Simulation summary

We ran r²SCAN on Na2NiRuAs2 (space group Ibam) and found that its formation energy per atom is -0.46 eV per atom.